Calculated properties

| compound | system | theory | remark | thermodynamic threshold (T = 0 K) [eV] |
|---|---|---|---|---|
| the gas-phase ion-pair formation e⁻ + SnCp(OH) → SnCp⁺ + OH⁻ + e⁻ | - | B2GP-PLYP-D3(BJ)//ωB97X-D3(BJ) | not checked against measurements | 7.37 |
| gas-phase ion-pair formation e⁻ + cod → C8H11⁺ (SMILES [CH]1/C=C\CC/C=C\C1) + H⁻ + e⁻ | parent molecule: 1,5-cyclooctadiene | r²SCAN-D4//ωB97X-D3(BJ) | not checked against measurements | 9.45 |